Computed values

* rutile SnO2 (P42/mnm), Be on Sn's site, charge -2, Be relaxed off the site: r²SCAN beryllium–oxygen separation for the 6th closest O in the combined coordination environment of Be and its unrelaxed site 2.66 angstrom, Be–O bond-stretching force constant (6th closest O atom among the neighbours of Be and of its original site) -1.5 eV/Å²